Relaxed structures from a DFT study of BH2 adsorbed on Ir(211) precovered with 1.6 acac per nm²

They can include metastable forms and reference structures, such as a clean host or a free molecule. Learned potentials proposed many of the starting structures, and made any amorphous part.

A slab (C15H21Ir120O6), relaxed in rev-vdW-DF2 with the first 60 atoms held:
162
Lattice="13.643 0 0 -2.7286 13.3674 0 0 0 30" pbc="T T F"
Ir 6.822 0 6
Ir -0.273 1.337 6
Ir 6.276 2.674 6
Ir -0.819 4.01 6
Ir 5.73 5.347 6
Ir -1.364 6.684 6
Ir 5.184 8.02 6
Ir -1.91 9.357 6
Ir 4.639 10.694 6
Ir -2.456 12.031 6
Ir 2.183 0.446 6.788
Ir 8.732 1.782 6.788
Ir 1.637 3.119 6.788
Ir 8.186 4.456 6.788
Ir 1.091 5.792 6.788
Ir 7.64 7.129 6.788
Ir 0.546 8.466 6.788
Ir 7.094 9.803 6.788
Ir 0 11.139 6.788
Ir 6.549 12.476 6.788
Ir 11.187 0.891 7.575
Ir 4.093 2.228 7.575
Ir 10.642 3.565 7.575
Ir 3.547 4.901 7.575
Ir 10.096 6.238 7.575
Ir 3.002 7.575 7.575
Ir 9.55 8.912 7.575
Ir 2.456 10.248 7.575
Ir 9.004 11.585 7.575
Ir 1.91 12.922 7.575
Ir 0 0 8.363
Ir 6.549 1.337 8.363
Ir -0.546 2.674 8.363
Ir 6.003 4.01 8.363
Ir -1.091 5.347 8.363
Ir 5.457 6.684 8.363
Ir -1.637 8.02 8.363
Ir 4.912 9.357 8.363
Ir -2.183 10.694 8.363
Ir 4.366 12.031 8.363
Ir 9.004 0.446 9.151
Ir 1.91 1.782 9.151
Ir 8.459 3.119 9.151
Ir 1.364 4.456 9.151
Ir 7.913 5.792 9.151
Ir 0.819 7.129 9.151
Ir 7.367 8.466 9.151
Ir 0.273 9.803 9.151
Ir 6.822 11.139 9.151
Ir -0.273 12.476 9.151
Ir 4.366 0.891 9.938
Ir 10.914 2.228 9.938
Ir 3.82 3.565 9.938
Ir 10.369 4.901 9.938
Ir 3.274 6.238 9.938
Ir 9.823 7.575 9.938
Ir 2.729 8.912 9.938
Ir 9.277 10.248 9.938
Ir 2.183 11.585 9.938
Ir 8.732 12.922 9.938
Ir 13.342 1.335 10.717
Ir 6.251 2.672 10.712
Ir 12.787 3.999 10.72
Ir 5.707 5.348 10.72
Ir 12.25 6.682 10.713
Ir 5.152 8.017 10.722
Ir 11.702 9.353 10.717
Ir 4.609 10.691 10.718
Ir 11.159 12.026 10.718
Ir 4.064 13.356 10.717
Ir 2.154 0.442 11.449
Ir 7.063 9.797 11.445
Ir 8.703 1.779 11.457
Ir 1.604 3.116 11.457
Ir 8.17 4.453 11.452
Ir 1.054 5.781 11.46
Ir 7.613 7.131 11.461
Ir 0.52 8.459 11.455
Ir -0.037 11.138 11.463
Ir 6.523 12.474 11.454
Ir 11.194 0.895 12.3
Ir 4.093 2.231 12.26
Ir 3.556 4.899 12.297
Ir 10.105 6.243 12.279
Ir 3.015 7.536 12.299
Ir 9.555 8.916 12.329
Ir 2.461 10.245 12.261
Ir 9.006 11.581 12.266
Ir 1.912 12.955 12.294
Ir 10.645 3.561 12.351
Ir 6.535 1.337 13.107
Ir 6.017 4.008 13.112
Ir 12.536 5.346 13.083
Ir 5.473 6.687 13.144
Ir -1.624 8.019 13.111
Ir 4.902 9.349 13.142
Ir -2.175 10.696 13.118
Ir -2.721 13.361 13.114
Ir -0.528 2.67 13.152
Ir 4.37 12.033 13.154
Ir 7.887 5.776 13.743
Ir 8.937 0.461 13.765
Ir 1.872 1.758 13.762
Ir 8.451 3.12 13.778
Ir 1.31 4.471 13.77
Ir 0.803 7.132 13.778
Ir 7.338 8.489 13.779
Ir 0.248 9.797 13.78
Ir 6.769 11.114 13.756
Ir -0.261 12.488 13.79
Ir 3.741 3.543 14.532
Ir 2.621 8.916 14.501
Ir 2.098 11.534 14.504
Ir 8.633 12.891 14.534
Ir 4.289 0.875 14.584
Ir 10.856 2.189 14.562
Ir 3.205 6.234 14.559
Ir 9.749 7.575 14.577
Ir 9.174 10.252 14.573
Ir 10.271 4.875 14.657
O 11.891 5.435 16.013
H 6.731 3.423 16.279
H -2.083 12.752 16.341
O 4.773 1.611 16.395
C 4.634 2.968 16.386
O 9.247 5.355 16.401
O 9.605 10.942 16.425
C 9.467 12.301 16.415
C 11.812 6.577 16.55
C 10.607 7.382 16.53
O 10.757 1.861 16.627
C 3.252 3.489 16.584
O 3.165 5.9 16.638
C 9.307 6.69 16.555
C 8.081 12.817 16.579
H 13.269 0.764 16.84
H 5.718 4.8 16.786
H -0.315 8.043 16.765
H 2.55 2.707 16.904
C 5.849 3.712 16.869
H 7.21 7.019 16.875
H 7.369 12.032 16.865
C 10.673 13.044 16.922
H 10.666 8.351 17.035
C 10.508 0.748 17.177
C 2.998 4.785 17.21
H 0.206 6.384 17.187
C -0.62 7.101 17.256
C 8.169 7.275 17.35
H 8.253 8.367 17.42
H 6.041 3.446 17.925
H 10.847 12.771 17.979
H 8.735 0.52 18.314
H -0.849 7.336 18.307
H 8.179 6.841 18.366
C 9.793 0.784 18.492
H 1.446 4.386 18.615
C 2.468 4.804 18.613
H 9.83 1.794 18.919
H 2.437 5.829 19.001
H 10.199 0.044 19.195
H 3.074 4.163 19.27

A slab (C15H21Ir120O6), relaxed in rev-vdW-DF2 with the first 60 atoms held:
162
Lattice="13.643 0 0 -2.7286 13.3674 0 0 0 30" pbc="T T F"
Ir 6.822 0 6
Ir -0.273 1.337 6
Ir 6.276 2.674 6
Ir -0.819 4.01 6
Ir 5.73 5.347 6
Ir -1.364 6.684 6
Ir 5.184 8.02 6
Ir -1.91 9.357 6
Ir 4.639 10.694 6
Ir -2.456 12.031 6
Ir 2.183 0.446 6.788
Ir 8.732 1.782 6.788
Ir 1.637 3.119 6.788
Ir 8.186 4.456 6.788
Ir 1.091 5.792 6.788
Ir 7.64 7.129 6.788
Ir 0.546 8.466 6.788
Ir 7.094 9.803 6.788
Ir 0 11.139 6.788
Ir 6.549 12.476 6.788
Ir 11.187 0.891 7.575
Ir 4.093 2.228 7.575
Ir 10.642 3.565 7.575
Ir 3.547 4.901 7.575
Ir 10.096 6.238 7.575
Ir 3.002 7.575 7.575
Ir 9.55 8.912 7.575
Ir 2.456 10.248 7.575
Ir 9.004 11.585 7.575
Ir 1.91 12.922 7.575
Ir 0 0 8.363
Ir 6.549 1.337 8.363
Ir -0.546 2.674 8.363
Ir 6.003 4.01 8.363
Ir -1.091 5.347 8.363
Ir 5.457 6.684 8.363
Ir -1.637 8.02 8.363
Ir 4.912 9.357 8.363
Ir -2.183 10.694 8.363
Ir 4.366 12.031 8.363
Ir 9.004 0.446 9.151
Ir 1.91 1.782 9.151
Ir 8.459 3.119 9.151
Ir 1.364 4.456 9.151
Ir 7.913 5.792 9.151
Ir 0.819 7.129 9.151
Ir 7.367 8.466 9.151
Ir 0.273 9.803 9.151
Ir 6.822 11.139 9.151
Ir -0.273 12.476 9.151
Ir 4.366 0.891 9.938
Ir 10.914 2.228 9.938
Ir 3.82 3.565 9.938
Ir 10.369 4.901 9.938
Ir 3.274 6.238 9.938
Ir 9.823 7.575 9.938
Ir 2.729 8.912 9.938
Ir 9.277 10.248 9.938
Ir 2.183 11.585 9.938
Ir 8.732 12.922 9.938
Ir 6.796 0 10.714
Ir 13.342 1.331 10.713
Ir 6.246 2.671 10.722
Ir 12.801 4.011 10.71
Ir 5.706 5.344 10.713
Ir 12.244 6.676 10.718
Ir 5.158 8.011 10.722
Ir 11.701 9.357 10.722
Ir 4.617 10.689 10.71
Ir 11.157 12.022 10.721
Ir 8.705 1.775 11.447
Ir 6.528 12.466 11.448
Ir 2.149 0.438 11.458
Ir 1.614 3.113 11.455
Ir 8.162 4.452 11.451
Ir 1.053 5.79 11.467
Ir 7.609 7.134 11.483
Ir 0.504 8.46 11.458
Ir 7.071 9.792 11.485
Ir -0.026 11.137 11.453
Ir 11.186 0.879 12.296
Ir 4.111 2.192 12.303
Ir 10.651 3.562 12.265
Ir 3.555 4.899 12.26
Ir 10.109 6.227 12.322
Ir 3.006 7.61 12.299
Ir 9.544 8.91 12.292
Ir 2.456 10.252 12.261
Ir 9.009 11.594 12.345
Ir 1.915 12.923 12.296
Ir 13.64 0.005 13.111
Ir 6.563 1.337 13.145
Ir -0.524 2.684 13.096
Ir 6.003 4.018 13.147
Ir 12.547 5.348 13.131
Ir 5.456 6.669 13.12
Ir -1.636 8.013 13.12
Ir 4.912 9.362 13.108
Ir -2.163 10.697 13.139
Ir 4.362 12.036 13.111
Ir 8.41 3.112 13.748
Ir 8.961 0.426 13.762
Ir 1.895 1.789 13.78
Ir 1.343 4.452 13.78
Ir 7.918 5.773 13.775
Ir 0.832 7.143 13.794
Ir 7.335 8.455 13.834
Ir 0.235 9.78 13.765
Ir 6.766 11.173 13.77
Ir -0.33 12.491 13.768
Ir 10.863 2.239 14.515
Ir 3.718 3.574 14.503
Ir 3.188 6.189 14.507
Ir 9.789 7.555 14.55
Ir 2.094 11.562 14.53
Ir 4.297 0.887 14.56
Ir 10.284 4.854 14.593
Ir 2.662 8.897 14.589
Ir 9.194 10.233 14.59
Ir 8.691 12.939 14.579
O 6.797 8.425 15.907
H 5.066 11.538 16.286
H 0.527 1.397 16.35
O 3.166 9.667 16.39
C 2.987 11.019 16.384
C 11.671 2.285 16.483
C 10.337 2.864 16.547
H 12.501 2.997 16.539
O 10.29 4.234 16.511
O 9.91 7.996 16.49
C 9.823 9.346 16.533
H -2.524 13.016 16.5
O 4.209 0.543 16.63
C 12.072 0.879 16.562
H -1.722 9.781 16.572
C 8.502 9.994 16.586
C 1.59 11.499 16.585
O 8.511 13.235 16.665
C -0.108 0.643 16.842
H 8.222 2.567 16.765
C 7.292 9.178 16.776
H 4.011 12.885 16.786
H 0.912 10.696 16.903
C 4.175 11.803 16.877
H 9.219 1.12 17.143
C 9.16 2.213 17.218
C 11.021 10.005 17.165
H 8.494 10.931 17.155
H 10.888 11.091 17.232
C 1.285 12.792 17.191
H 0.046 0.724 17.935
H 4.363 11.548 17.935
H 5.595 8.821 18.035
C 6.619 9.205 18.114
H 11.162 9.588 18.178
H 9.159 2.506 18.283
H 6.625 10.223 18.53
H -0.347 12.358 18.488
C 0.659 12.809 18.553
H 7.198 8.566 18.803
H 3.296 0.47 18.923
H 1.236 12.194 19.26

A slab (C15H21Ir120O6), relaxed in rev-vdW-DF2 with the first 60 atoms held:
162
Lattice="13.643 0 0 -2.7286 13.3674 0 0 0 30" pbc="T T F"
Ir 6.822 0 6
Ir -0.273 1.337 6
Ir 6.276 2.674 6
Ir -0.819 4.01 6
Ir 5.73 5.347 6
Ir -1.364 6.684 6
Ir 5.184 8.02 6
Ir -1.91 9.357 6
Ir 4.639 10.694 6
Ir -2.456 12.031 6
Ir 2.183 0.446 6.788
Ir 8.732 1.782 6.788
Ir 1.637 3.119 6.788
Ir 8.186 4.456 6.788
Ir 1.091 5.792 6.788
Ir 7.64 7.129 6.788
Ir 0.546 8.466 6.788
Ir 7.094 9.803 6.788
Ir 0 11.139 6.788
Ir 6.549 12.476 6.788
Ir 11.187 0.891 7.575
Ir 4.093 2.228 7.575
Ir 10.642 3.565 7.575
Ir 3.547 4.901 7.575
Ir 10.096 6.238 7.575
Ir 3.002 7.575 7.575
Ir 9.55 8.912 7.575
Ir 2.456 10.248 7.575
Ir 9.004 11.585 7.575
Ir 1.91 12.922 7.575
Ir 0 0 8.363
Ir 6.549 1.337 8.363
Ir -0.546 2.674 8.363
Ir 6.003 4.01 8.363
Ir -1.091 5.347 8.363
Ir 5.457 6.684 8.363
Ir -1.637 8.02 8.363
Ir 4.912 9.357 8.363
Ir -2.183 10.694 8.363
Ir 4.366 12.031 8.363
Ir 9.004 0.446 9.151
Ir 1.91 1.782 9.151
Ir 8.459 3.119 9.151
Ir 1.364 4.456 9.151
Ir 7.913 5.792 9.151
Ir 0.819 7.129 9.151
Ir 7.367 8.466 9.151
Ir 0.273 9.803 9.151
Ir 6.822 11.139 9.151
Ir -0.273 12.476 9.151
Ir 4.366 0.891 9.938
Ir 10.914 2.228 9.938
Ir 3.82 3.565 9.938
Ir 10.369 4.901 9.938
Ir 3.274 6.238 9.938
Ir 9.823 7.575 9.938
Ir 2.729 8.912 9.938
Ir 9.277 10.248 9.938
Ir 2.183 11.585 9.938
Ir 8.732 12.922 9.938
Ir 13.337 1.332 10.717
Ir 6.25 2.673 10.713
Ir 12.796 4.006 10.716
Ir 5.705 5.345 10.716
Ir 12.25 6.681 10.715
Ir 5.152 8.019 10.722
Ir 11.698 9.349 10.72
Ir 4.613 10.691 10.722
Ir 11.159 12.027 10.714
Ir 4.064 13.356 10.717
Ir 2.155 0.441 11.449
Ir 8.698 1.777 11.45
Ir 1.603 3.117 11.458
Ir 8.165 4.457 11.451
Ir 1.064 5.786 11.453
Ir 7.612 7.128 11.457
Ir 0.51 8.457 11.459
Ir 7.071 9.797 11.456
Ir -0.035 11.134 11.462
Ir 6.526 12.475 11.46
Ir 11.191 0.895 12.328
Ir 4.094 2.231 12.262
Ir 10.643 3.561 12.266
Ir 3.551 4.9 12.298
Ir 10.1 6.243 12.301
Ir 3.014 7.537 12.3
Ir 2.466 10.244 12.26
Ir 9.014 11.588 12.279
Ir 1.916 12.954 12.29
Ir 9.557 8.909 12.353
Ir 6.544 1.333 13.116
Ir -0.533 2.67 13.13
Ir 6.017 4.012 13.122
Ir 12.547 5.351 13.109
Ir 5.449 6.682 13.127
Ir -1.627 8.021 13.139
Ir 4.914 9.354 13.144
Ir -2.181 10.694 13.085
Ir 4.372 12.037 13.148
Ir -2.716 13.359 13.111
Ir 6.79 11.127 13.746
Ir 8.977 0.465 13.78
Ir 1.873 1.759 13.764
Ir 8.417 3.098 13.759
Ir 1.308 4.471 13.769
Ir 7.848 5.805 13.764
Ir 0.795 7.129 13.782
Ir 7.355 8.464 13.778
Ir 0.255 9.799 13.78
Ir -0.258 12.488 13.784
Ir 3.738 3.543 14.535
Ir 10.275 4.873 14.54
Ir 2.625 8.915 14.501
Ir 2.098 11.536 14.503
Ir 4.287 0.874 14.582
Ir 10.819 2.23 14.573
Ir 3.201 6.236 14.56
Ir 9.761 7.535 14.563
Ir 8.662 12.923 14.576
Ir 9.177 10.223 14.65
O 10.789 10.749 16.003
H 6.703 3.372 16.276
H -0.412 4.726 16.302
O 4.736 1.599 16.41
O 11.274 2.925 16.422
C 4.609 2.957 16.394
C 11.139 4.284 16.407
O 8.155 10.707 16.393
C 9.54 12.716 16.521
C 3.236 3.498 16.585
C 9.759 4.81 16.591
O 3.178 5.909 16.635
O 9.696 7.22 16.629
C 10.727 11.886 16.555
C 8.229 12.038 16.556
H -1.145 13.022 16.558
H 5.72 4.777 16.783
H 12.231 6.114 16.814
H 2.519 2.728 16.902
C 5.835 3.687 16.876
H 9.053 4.029 16.902
C 12.354 5.025 16.897
H 6.139 12.362 16.914
H 12.338 0.314 17.032
C 3.001 4.799 17.212
C 9.486 6.111 17.199
C -1.691 12.363 17.265
H 9.919 0.356 17.42
C 7.106 12.63 17.365
H -1.031 11.521 17.505
H 6.023 3.418 17.932
H 12.535 4.756 17.955
H -1.933 12.952 18.159
H 7.137 12.209 18.385
H 7.812 5.832 18.475
H 1.439 4.463 18.617
C 2.479 4.832 18.617
C 8.865 6.152 18.563
H 2.491 5.855 19.009
H 8.887 7.172 18.962
H 9.36 5.45 19.25
H 3.057 4.159 19.268

A slab (C15H21Ir120O6), relaxed in rev-vdW-DF2 with the first 60 atoms held:
162
Lattice="13.643 0 0 -2.7286 13.3674 0 0 0 30" pbc="T T F"
Ir 6.822 0 6
Ir -0.273 1.337 6
Ir 6.276 2.674 6
Ir -0.819 4.01 6
Ir 5.73 5.347 6
Ir -1.364 6.684 6
Ir 5.184 8.02 6
Ir -1.91 9.357 6
Ir 4.639 10.694 6
Ir -2.456 12.031 6
Ir 2.183 0.446 6.788
Ir 8.732 1.782 6.788
Ir 1.637 3.119 6.788
Ir 8.186 4.456 6.788
Ir 1.091 5.792 6.788
Ir 7.64 7.129 6.788
Ir 0.546 8.466 6.788
Ir 7.094 9.803 6.788
Ir 0 11.139 6.788
Ir 6.549 12.476 6.788
Ir 11.187 0.891 7.575
Ir 4.093 2.228 7.575
Ir 10.642 3.565 7.575
Ir 3.547 4.901 7.575
Ir 10.096 6.238 7.575
Ir 3.002 7.575 7.575
Ir 9.55 8.912 7.575
Ir 2.456 10.248 7.575
Ir 9.004 11.585 7.575
Ir 1.91 12.922 7.575
Ir 0 0 8.363
Ir 6.549 1.337 8.363
Ir -0.546 2.674 8.363
Ir 6.003 4.01 8.363
Ir -1.091 5.347 8.363
Ir 5.457 6.684 8.363
Ir -1.637 8.02 8.363
Ir 4.912 9.357 8.363
Ir -2.183 10.694 8.363
Ir 4.366 12.031 8.363
Ir 9.004 0.446 9.151
Ir 1.91 1.782 9.151
Ir 8.459 3.119 9.151
Ir 1.364 4.456 9.151
Ir 7.913 5.792 9.151
Ir 0.819 7.129 9.151
Ir 7.367 8.466 9.151
Ir 0.273 9.803 9.151
Ir 6.822 11.139 9.151
Ir -0.273 12.476 9.151
Ir 4.366 0.891 9.938
Ir 10.914 2.228 9.938
Ir 3.82 3.565 9.938
Ir 10.369 4.901 9.938
Ir 3.274 6.238 9.938
Ir 9.823 7.575 9.938
Ir 2.729 8.912 9.938
Ir 9.277 10.248 9.938
Ir 2.183 11.585 9.938
Ir 8.732 12.922 9.938
Ir 13.342 1.335 10.717
Ir 6.251 2.672 10.712
Ir 12.787 3.999 10.72
Ir 5.708 5.348 10.72
Ir 12.25 6.682 10.713
Ir 5.152 8.017 10.722
Ir 11.702 9.353 10.717
Ir 4.609 10.691 10.718
Ir 11.158 12.026 10.718
Ir 4.064 13.356 10.717
Ir 2.154 0.442 11.449
Ir 7.063 9.797 11.445
Ir 8.703 1.779 11.457
Ir 1.604 3.116 11.457
Ir 8.17 4.453 11.452
Ir 1.054 5.781 11.46
Ir 7.613 7.131 11.461
Ir 0.52 8.459 11.455
Ir -0.037 11.138 11.463
Ir 6.523 12.474 11.454
Ir 11.193 0.895 12.3
Ir 4.093 2.231 12.26
Ir 3.556 4.899 12.297
Ir 10.105 6.243 12.279
Ir 3.015 7.536 12.299
Ir 9.555 8.916 12.329
Ir 2.461 10.245 12.261
Ir 9.006 11.581 12.266
Ir 1.912 12.955 12.294
Ir 10.645 3.561 12.351
Ir 6.535 1.337 13.108
Ir 6.016 4.008 13.112
Ir 12.536 5.346 13.083
Ir 5.473 6.687 13.144
Ir -1.624 8.019 13.111
Ir 4.902 9.349 13.142
Ir -2.175 10.696 13.118
Ir -2.721 13.361 13.114
Ir -0.528 2.67 13.152
Ir 4.37 12.033 13.154
Ir 7.887 5.776 13.743
Ir 8.937 0.461 13.765
Ir 1.872 1.758 13.762
Ir 8.451 3.12 13.778
Ir 1.309 4.471 13.77
Ir 0.803 7.132 13.778
Ir 7.338 8.488 13.779
Ir 0.248 9.797 13.78
Ir 6.769 11.114 13.756
Ir -0.261 12.488 13.79
Ir 3.741 3.542 14.532
Ir 2.621 8.916 14.501
Ir 2.098 11.534 14.504
Ir 8.633 12.892 14.534
Ir 4.289 0.875 14.584
Ir 10.856 2.189 14.562
Ir 3.205 6.234 14.559
Ir 9.749 7.575 14.577
Ir 9.173 10.251 14.573
Ir 10.271 4.874 14.656
O 11.893 5.437 16.011
H 6.728 3.429 16.283
H -2.082 12.747 16.341
O 4.772 1.612 16.395
C 4.631 2.968 16.387
O 9.249 5.355 16.401
O 9.603 10.941 16.425
C 9.467 12.3 16.415
C 11.813 6.579 16.547
C 10.607 7.382 16.53
O 10.759 1.863 16.627
C 3.248 3.486 16.584
O 3.159 5.897 16.637
C 9.307 6.69 16.556
C 8.082 12.819 16.579
H 13.272 0.762 16.839
H 5.71 4.802 16.791
H -0.337 8.066 16.792
H 2.547 2.702 16.902
C 5.844 3.715 16.873
H 7.21 7.017 16.876
H 7.369 12.035 16.866
C 10.674 13.041 16.922
H 10.665 8.351 17.035
C 10.514 0.75 17.179
C 2.988 4.782 17.208
H 0.217 6.404 17.157
C -0.62 7.104 17.255
C 8.169 7.274 17.351
H 8.253 8.366 17.42
H 6.035 3.447 17.928
H 10.847 12.769 17.979
H 8.752 0.519 18.334
H -0.843 7.3 18.315
H 8.18 6.84 18.366
C 9.81 0.787 18.501
H 1.429 4.37 18.6
C 2.445 4.8 18.606
H 9.848 1.797 18.925
H 2.399 5.826 18.99
H 10.226 0.049 19.201
H 3.054 4.168 19.27

A slab (BC15H23Ir120O6), relaxed in rev-vdW-DF2 with the first 60 atoms held:
165
Lattice="13.643 0 0 -2.7286 13.3674 0 0 0 27.5" pbc="T T F"
Ir 6.822 0 6
Ir -0.273 1.337 6
Ir 6.276 2.674 6
Ir -0.819 4.01 6
Ir 5.73 5.347 6
Ir -1.364 6.684 6
Ir 5.184 8.02 6
Ir -1.91 9.357 6
Ir 4.639 10.694 6
Ir -2.456 12.031 6
Ir 2.183 0.446 6.788
Ir 8.732 1.782 6.788
Ir 1.637 3.119 6.788
Ir 8.186 4.456 6.788
Ir 1.091 5.792 6.788
Ir 7.64 7.129 6.788
Ir 0.546 8.466 6.788
Ir 7.094 9.803 6.788
Ir 0 11.139 6.788
Ir 6.549 12.476 6.788
Ir 11.187 0.891 7.575
Ir 4.093 2.228 7.575
Ir 10.642 3.565 7.575
Ir 3.547 4.901 7.575
Ir 10.096 6.238 7.575
Ir 3.002 7.575 7.575
Ir 9.55 8.912 7.575
Ir 2.456 10.248 7.575
Ir 9.004 11.585 7.575
Ir 1.91 12.922 7.575
Ir 0 0 8.363
Ir 6.549 1.337 8.363
Ir -0.546 2.674 8.363
Ir 6.003 4.01 8.363
Ir -1.091 5.347 8.363
Ir 5.457 6.684 8.363
Ir -1.637 8.02 8.363
Ir 4.912 9.357 8.363
Ir -2.183 10.694 8.363
Ir 4.366 12.031 8.363
Ir 9.004 0.446 9.151
Ir 1.91 1.782 9.151
Ir 8.459 3.119 9.151
Ir 1.364 4.456 9.151
Ir 7.913 5.792 9.151
Ir 0.819 7.129 9.151
Ir 7.367 8.466 9.151
Ir 0.273 9.803 9.151
Ir 6.822 11.139 9.151
Ir -0.273 12.476 9.151
Ir 4.366 0.891 9.938
Ir 10.914 2.228 9.938
Ir 3.82 3.565 9.938
Ir 10.369 4.901 9.938
Ir 3.274 6.238 9.938
Ir 9.823 7.575 9.938
Ir 2.729 8.912 9.938
Ir 9.277 10.248 9.938
Ir 2.183 11.585 9.938
Ir 8.732 12.922 9.938
Ir 13.345 1.331 10.713
Ir 6.245 2.665 10.716
Ir 12.796 4.015 10.715
Ir 5.702 5.347 10.716
Ir 12.248 6.683 10.722
Ir 5.168 8.022 10.718
Ir 11.713 9.356 10.714
Ir 4.607 10.68 10.721
Ir 11.16 12.024 10.722
Ir 4.062 13.365 10.716
Ir 8.706 1.78 11.447
Ir 1.611 3.113 11.44
Ir 2.152 0.435 11.485
Ir 8.149 4.454 11.457
Ir 1.061 5.794 11.451
Ir 7.629 7.13 11.473
Ir 0.521 8.463 11.454
Ir 7.079 9.798 11.48
Ir -0.035 11.145 11.488
Ir 6.512 12.464 11.454
Ir 11.188 0.893 12.264
Ir 4.102 2.231 12.321
Ir 10.645 3.567 12.293
Ir 3.55 4.894 12.265
Ir 10.092 6.22 12.314
Ir 3.012 7.576 12.296
Ir 9.566 8.91 12.255
Ir 2.466 10.231 12.324
Ir 9.006 11.595 12.31
Ir 1.907 12.912 12.284
Ir 0.003 0.01 13.105
Ir 6.562 1.333 13.128
Ir 13.093 2.678 13.109
Ir 5.991 4.004 13.113
Ir -1.081 5.351 13.142
Ir 5.473 6.683 13.121
Ir 12 8.034 13.146
Ir 4.933 9.36 13.139
Ir 11.455 10.681 13.124
Ir 4.366 12.022 13.115
Ir 8.961 0.431 13.759
Ir 1.876 1.836 13.766
Ir 8.395 3.121 13.763
Ir 1.314 4.44 13.753
Ir 7.883 5.755 13.771
Ir 0.761 7.14 13.762
Ir 0.266 9.792 13.779
Ir 6.808 11.186 13.78
Ir -0.298 12.465 13.835
Ir 7.287 8.447 13.863
Ir 10.823 2.208 14.528
Ir 3.19 6.214 14.539
Ir 4.285 0.885 14.576
Ir 3.72 3.58 14.566
Ir 10.305 4.869 14.556
Ir 9.829 7.494 14.575
Ir 2.676 8.877 14.555
Ir 9.257 10.325 14.578
Ir 2.147 11.564 14.555
Ir 8.652 12.941 14.585
B 8.483 8.694 15.557
O -0.814 12.454 15.918
H 9.15 7.705 16.224
H 8.695 9.869 16.221
H 0.121 2.212 16.313
H 6.127 5.998 16.339
O 11.886 0.318 16.4
C 11.693 1.667 16.39
O 4.132 4.241 16.436
C 4.024 5.603 16.422
C 4.945 0.064 16.496
H 7.035 0.519 16.536
O 2.338 12.081 16.48
C 3.603 0.681 16.576
C 10.287 2.127 16.579
O 10.18 4.536 16.631
C 2.655 6.159 16.581
O 2.608 8.571 16.625
H 12.687 3.543 16.813
H 5.151 7.409 16.828
C -0.325 13.224 16.776
H 9.618 1.311 16.881
C 12.867 2.463 16.899
H 1.921 5.396 16.873
C 5.25 6.319 16.92
C 6.126 0.786 17.096
H 5.986 1.875 17.057
H 3.591 1.614 17.153
C 9.936 3.413 17.165
C 2.403 7.464 17.197
H 13.048 2.203 17.958
H 5.418 6.052 17.98
H -2.025 12.864 18.031
H 6.255 0.462 18.144
C -1.008 13.266 18.11
H 8.113 3.197 18.227
H 1.704 0.924 18.505
C 9.169 3.428 18.454
H 0.744 7.217 18.498
C 1.807 7.505 18.571
H -0.423 12.653 18.819
H 9.21 4.424 18.911
H 1.866 8.519 18.983
H 9.53 2.661 19.153
H 2.295 6.782 19.241
